Simulation summary

Sr2InReO6 (space group P21/c); r²SCAN; Curie point temperature: 57 K; mean-field ordering temperature: 74 K; Curie-Weiss temperature θ_CW: 74 K; total magnon bandwidth W_mag: 35 meV; spin-wave stiffness constant D: 98 meV Å²; exchange stiffness: 0.60 pJ/m
BaV(PO4)2 (space group P-1); r2SCAN+U; Curie point temperature: 4.7 K; mean-field ordering temperature: 9.9 K; Curie-Weiss temperature θ_CW: 9.9 K; total magnon bandwidth W_mag: 7.9 meV; spin-wave stiffness constant D: 5.4 meV Å²; exchange stiffness: 0.01 pJ/m
CaAg2RhF8 (space group P2/m); r²SCAN; Curie point temperature: 57 K; mean-field ordering temperature: 137 K; Curie-Weiss temperature θ_CW: 133 K; total magnon bandwidth W_mag: 465 meV
Ca2ZnRuO6 (space group C2/m); r²SCAN; Curie point temperature: 197 K; mean-field ordering temperature: 251 K; Curie-Weiss temperature θ_CW: 251 K; total magnon bandwidth W_mag: 93 meV